DFT results

| formula | space group | system | functional | remark | result |
|---|---|---|---|---|---|
| GaIn<sub>2</sub>Sb<sub>3</sub> | P3m1 | biaxial ε<sub>∥</sub> = +3%, (0001) plane | MACE-MPA-0 (machine-learned potential) | - | V/N 35 A^3/atom |
| Cd<sub>2</sub>Mg<sub>2</sub>S<sub>3</sub>Se | P3m1 | - | DFT (PBEsol) | - | reciprocal of the direction-averaged inverse hole effective mass 0.400 mₑ |
| Sc2YAl2N5 | R-3m | - | DFT-LDA | doubtful: the gap is so narrow that the bands may be inverted | conduction-band effective mass 0.28 mₑ |
| Ti<sub>2</sub>VHfO<sub>8</sub> | Cmmm | -0.8% uniaxial deformation along [100] | DFT (PBEsol) | doubtful | D(E) averaged from about 0.4 eV below to about 0.4 eV above E<sub>F</sub> 0.275 states/eV per atom; electron spin polarization in an energy window around E<sub>F</sub> 90.60 % |